First-principles data

Q³ α-cristobalite SiO2(101) surface (4.9 SiOH nm⁻²), band of the bend of OH bonded to Si (mixed with the Si-O stretch of OH bonded to Si; motion of the slab's own bonds; the lower in wavenumber of 2 such; one mode per cell) at the reacting site before the step O-SiMe3* + Sn(NMe2)4 → O-Sn(NMe2)3* + SiMe3(NMe2) (earlier: SiMe3(NMe2) binds at O-H and loses NMe2 as HNMe2), A_cell = 1.6 nm²; rev-vdW-DF2 (remark: such values missed their lab check in r2SCAN+rVV10); harmonic wavenumber 865 cm-1